formula; symmetry; case; method; formation energy E_f [eV]
TaNiAl; F-43m; neutral vacancy on the Al sublattice, Al-rich; DFT-r2SCAN; 4.78
La4HfIr3O14; R-3m; neutral O vacancy, O-rich; DFT-r2SCAN; 4.01
Y2Al2C3; C2/m; neutral vacancy on the Al sublattice, Al-rich; DFT-r2SCAN; 5.05
CuAl5O9; P-3; neutral vacancy on the O sublattice, O-rich; DFT-HSE06; 1.10
LiMgAl4V6O16; C2221; neutral O vacancy, O-rich; DFT-r2SCAN; 6.11
Zr2AlN; P6_3/mmc; neutral vacancy on the N sublattice, N-rich; DFT-r2SCAN; 4.83
double perovskite Ca2InTaO6; -; neutral vacancy on the O sublattice, O-rich; DFT-HSE06; 5.09
TiGeBAsO8; P31; neutral O vacancy, O-rich; DFT-HSE06; 1.39
Er2ZnSe4; R-3m; neutral vacancy on the Se sublattice, Se-rich; DFT-r2SCAN; 3.78
K8PdI6; Fm-3m; neutral vacancy on the I sublattice, I-rich; r2SCAN+rVV10; 3.67
AgTaSiO5; C2/c; neutral vacancy on the O sublattice, O-rich; DFT-HSE06; 4.63
LiBa2IrO6; Fm-3m; neutral vacancy on the O sublattice, O-rich; DFT-r2SCAN; 1.04